{"formula": "orthorhombic O2 Pd1 Tl2", "sg": "Cmc21", "xc": "r2SCAN+D3(BJ)-ATM", "average volume per atom [Å^3/atom]": 19.2}
{"formula": "CuNi4AlP", "sg": "P4/mmm", "xc": "PBEsol", "average volume per atom [Å^3/atom]": 11.3}